crystal & symmetry & system & functional & result \\
\hline
NaTbO2 & I41/amd & -0.5% biaxial strain in the (001) plane & HSE & maximum local spin moment 5.882 μ_B \\
tetragonal NiAu2 & I4/mmm, tetragonal & - & EAM (force field) & lowest ω_opt(Γ) (< 0 if imaginary) 75.93 cm^-1 \\